GW (G0W0 from r2SCAN) run on Bi2WO6 (bismuth tungstate) [C2/m, #12] finished: theoretical band gap = 3.32 eV
r2SCAN+rVV10 shifted to the HSE06 gap run on TlCdVO4 [P21/m, #11] finished: long-wavelength index of refraction = 2.08, ε∞ = 4.34, RI at 589 nm = 2.15, double refraction at long wavelengths = 0.092, birefringence (λ = 589 nm) = 0.100, νd = 21
DFT (r2SCAN) run on MnIr3 [I4/mmm, #139] finished: worst-axis ρ0λ = 14.8 ×10⁻¹⁶ Ω m²
r2SCAN+rVV10 run on Ga2SbTe4 [P4/nnc] finished: rigidity modulus = 17.8 GPa, Young's modulus (Y) = 42.2 GPa, negative ratio of transverse to axial strain = 0.19, density ρ = 5.68 g/cm^3, modulus of hydrostatic compression = 22.0 GPa, universal anisotropic index = 0.23
DFT (r2SCAN) run on Y2IrAl7Ge4 [P-421m] finished: average QTAIM charge of Y = 1.65 e, average QTAIM charge of Ir = -5.15 e, average QTAIM charge of Al = 1.53 e, average QTAIM charge of Ge = -2.21 e
DFT (r2SCAN) run on Y3Ag2Ga [P-3m1, #164] finished: NN Y–Ag separation = 3.12 Å, NN Y–Ga separation = 3.12 Å
hybrid DFT (HSE06) run on C45H27EuO6 [P1, #1] finished: theoretical minimum direct band gap = 0.22 eV
r2SCAN+U run on LaBiMn2O6 [Pmc21, #26] finished: main component Vzz of the EFG tensor at La = 10.9 ×10²¹ V/m², asymmetry parameter of the electric field gradient at La = 0.87, magnitude of CQ(La) = 54.1 MHz, highest-frequency La NQR line = 10.6 MHz, main component Vzz of the EFG tensor at Bi = -11.9 ×10²¹ V/m², asymmetry parameter of the electric field gradient at Bi = 0.20
DFT (r2SCAN) run on Ti4C [R-3m, #166] finished: imaginary dielectric function ε2 (interband only) at 3 eV = 16, imaginary dielectric function ε2 (interband only) at 5 eV = 6.5
r2SCAN+U run on Ba2Bi2CuMgF14 [C2/c, #15] finished: main component Vzz of the EFG tensor at Mg = -1.91 ×10²¹ V/m², asymmetry parameter of the electric field gradient at Mg = 0.57, magnitude of CQ(Mg) = 9.19 MHz, highest-frequency Mg NQR line = 2.61 MHz
DFT (r2SCAN) run on Sr3Pt3Zn [Cmcm] finished: elastic constant C44 = 31.6 GPa, elastic constant C55 = 27.5 GPa, elastic constant C66 = 31.3 GPa
DFT (r2SCAN) run on Zr2Ni3Rh3 [Pmmm, #47] finished: bulk modulus = 202 GPa
r2SCAN+rVV10 run on C12H12BiI3N2 [P-1] finished: elastic constant C24 = -2.5 GPa, elastic constant C25 = -1.0 GPa, elastic constant C26 = 17.2 GPa, elastic constant C34 = 0.7 GPa, elastic constant C35 = -0.5 GPa, elastic constant C36 = -1.6 GPa
r2SCAN+U run on TiVO4 [C2/m, #12] finished: b-axis electron effective mass = 7.3 m_e, electron effective mass at 25° from the normal to the bc plane = 10 m_e, electron effective mass along a direction 25° from [001] = 16 m_e
r2SCAN+rVV10 run on Tb7CoI12 [R-3, #148] finished: bulk modulus = 22 GPa
DFT (r2SCAN) run on EuSn3 [Pm-3m, #221] finished: rigidity modulus = 30.6 GPa, Young's modulus (Y) = 76.5 GPa, negative ratio of transverse to axial strain = 0.25, density ρ = 7.84 g/cm^3, modulus of hydrostatic compression = 51.0 GPa, universal anisotropic index = 0.11